Simulation summary

When Cu2HgGeS4 (high-temperature orthorhombic, Pmn21) is measured, the band gap is 1.6 eV. stannite Cu2HgGeS4 (I-42m) was studied in r²SCAN, where its calculated maximum gap around the Fermi energy equals 0.306 eV and its calculated HOMO-LUMO energy gap ΔE_HL equals 0.306 eV.

Within HSE, a (001)-oriented tetragonal Ga6 Ir4 Y1 surface (I-42m, tetragonal) (slab thickness = 13.8 Å) is found to have an electronic density of states near the Fermi level (within about 0.2 eV) of 0.444 states/eV per atom.

A 2D sheet of orthorhombic S4 Sn1 W1 (Pmmn, orthorhombic) (2 layers thick) was studied in HISS, where its calculated bandgap equals 0.00 eV.

Within SevenNet-0 (machine-learned potential), LaBiIn2O6 (Pmn21) is found to have a ΔH_f of -1.97 eV/atom.

Within HSE, a (100)-oriented orthorhombic Ga5 P1 Sb4 surface (Imm2, orthorhombic) (slab thickness = 6.3 Å) is found to have a calculated minimum direct energy gap of 0.847 eV.

The point defect Co(Rh)^0 in tetragonal Co3 Mn4 Rh1 (I4/mmm, tetragonal) (supercell size: 32 atoms) was studied in SOGGA, where its electronic density of states near the Fermi level (within about 0.4 eV) equals 0.866 states/eV per atom, its spin polarisation of the electronic states near the Fermi level equals 71.27 %, its total spin moment per cell equals 64.79 Bohr magnetons and its maximum spin magnetic moment on a single atom equals 2.968 Bohr magnetons.

Within DFT-LDA, tetragonal Ag4 Cu1 In1 (P4/mmm, tetragonal) (remark: doubtful) is found to have an electronic density of states near the Fermi level (within about 0.4 eV) of 0.314 states/eV per atom.

a (100)-oriented monoclinic Cr3 Rh7 surface (C2/m, monoclinic) (slab thickness = 13.2 Å) was studied in GGA-PBEsol (remark: not the ground state), where its average nearest-neighbour interatomic distance equals 2.556 angstrom, its extent of the slab's atomic coordinates along the surface normal equals 11.72 angstrom and its minimum nearest-neighbour distance equals 2.507 angstrom.

The (001) surface of Ti2Sn (Cmcm) (8.9 Å film) was studied in HSE, where its calculated bandgap equals 0.00 eV.

orthorhombic As8 Ca4 Cu1 Mn5 Ni2 (Fmm2, orthorhombic) was studied in r²SCAN, where its V/N equals 18.9 Å³/atom.

monoclinic Al4 Ca1 Hg4 Mg2 Sr1 (C2/m, monoclinic) was studied in r²SCAN, where its average nearest-neighbor distance around Ca (CN = 14) equals 3.445 angstrom and its average nearest-neighbor distance around Sr (CN = 14) equals 3.465 angstrom.

The point defect V(Se)^0 (site 1 of 5) in trigonal Pt2 Se5 Te3 Ti2 (P3m1, trigonal) (supercell size: 36 atoms) was studied in rVV10, where its average outward relaxation of the first-neighbor shell around the defect equals 0.365 angstrom and its largest host-atom relaxation distance equals 0.416 angstrom.

a (110)-oriented tetragonal Se4 Ta1 surface (P4/mcc, tetragonal) (slab thickness = 8.3 Å) was studied in GAM (remark: doubtful), where its electronic density of states near the Fermi level (within about 0.2 eV) equals 0.351 states/eV per atom.

a (110)-oriented orthorhombic Mg1 Se2 Zn1 surface (Pna2_1, orthorhombic) (slab thickness = 10.7 Å) was studied in r²SCAN, where its CBM depth below vacuum equals 3.38 eV.

A neutral B interstitial in Hf5In3 (Cmmm) (32-atom cell) was studied in GGA-PBEsol, where its electronic density of states near the Fermi level (within about 0.4 eV) equals 0.757 states/eV per atom.

Within r²SCAN, the (001) surface of ZrNi4P2 (P42/mnm) (5.3 Å film) is found to have a work function of 4.44 eV.

a (100)-oriented tetragonal Cs2 Sn1 Te4 Zn1 surface (I-42m, tetragonal) (slab thickness = 9.0 Å) was studied in r2SCAN+SOC, where its VBM depth below vacuum equals 5.22 eV.

A neutral V vacancy in VNi2Al (P4/mmm) (32-atom cell) was studied in r²SCAN, where its electronic density of states near the Fermi level (within about 0.4 eV) equals 0.822 states/eV per atom.

a (100)-oriented orthorhombic S2 Sc2 Se1 surface (Immm, orthorhombic) (slab thickness = 11.1 Å) was studied in GAM, where its calculated bandgap equals 1.29 eV.

a (001)-oriented monoclinic Mg1 Na6 Sn2 surface (C2/m, monoclinic) (slab thickness = 9.2 Å) was studied in HSE, where its CBM depth below vacuum equals 2.63 eV.

The point defect Pb(Al) in monoclinic Al1 La2 O6 Sc1 (P2_1/c, monoclinic) (substituted fraction x = 1/4) was studied in B3LYP, where its calculated maximum gap around the Fermi energy equals 2.413 eV, its calculated HOMO-LUMO energy gap ΔE_HL equals 1.088 eV, its total spin moment per cell equals 1 Bohr magnetons and its maximum spin magnetic moment on a single atom equals 0.230 Bohr magnetons.

Within r²SCAN, Na substituting for Ta in TaGe2 (P6222) (11.1% Na) is found to have a cell length a of 4.969 angstrom, a lattice parameter c of 6.831 angstrom, an average bond length at the dopant site (10 nearest neighbors) of 2.833 angstrom and a relative variation of the volume per atom of 1.351 %.

Mn substituting for Sn in La5Sn3O (P63/mcm) (1 in 12) was studied in r²SCAN (remark: doubtful: it includes the strain energy of another functional's geometry), where its ΔE_sub equals 2.87 eV.

Within N12, the point defect Sr(Ta) (7-fold site) in orthorhombic B4 Ta3 (Immm, orthorhombic) (substituted fraction x = 1/15) is found to have an electronic density of states near the Fermi level (within about 0.4 eV) of 0.241 states/eV per atom.

Ti2NiAs (P21/m) was studied in r²SCAN, where its minimum nearest-neighbour distance equals 2.363 angstrom.

The point defect Zn(Co) in orthorhombic As1 Co1 O4 (Pnc2, orthorhombic) (substituted fraction x = 1/4) was studied in r2SCAN+rVV10, where its total spin moment per cell equals 1 Bohr magnetons and its maximum spin magnetic moment on a single atom equals 0.272 Bohr magnetons.

Within HSE, trigonal Ba1 Br2 (P31m, trigonal) is found to have a calculated maximum gap around the Fermi energy of 4.990 eV and a calculated HOMO-LUMO energy gap ΔE_HL of 4.990 eV.

a (110)-oriented monoclinic C3 Nb2 V2 surface (C2/m, monoclinic) (slab thickness = 8.7 Å) was studied in GGA-PBEsol, where its electronic density of states near the Fermi level (within about 0.2 eV) equals 0.646 states/eV per atom.

Within HSE, a neutral Y vacancy (site 1 of 3) in Y5PdAl4 (P4/mmm) (40-atom cell) is found to have an electronic density of states near the Fermi level (within about 0.4 eV) of 0.429 states/eV per atom.

A 2D sheet of Ga2 Te5 was studied in r2SCAN+D4, where its VBM depth below vacuum equals 5.18 eV.

Within r2SCAN+SOC, the point defect Pt(Ag) (site 3 of 4) in triclinic Ag7 Pd3 (P-1, triclinic) (substituted fraction x = 1/21) is found to have an electronic density of states near the Fermi level (within about 0.4 eV) of 0.297 states/eV per atom.

a (010)-oriented orthorhombic Cd1 Mg1 Se3 Zn1 surface (Imm2, orthorhombic) (slab thickness = 6.2 Å) was studied in HISS, where its CBM depth below vacuum equals 3.40 eV.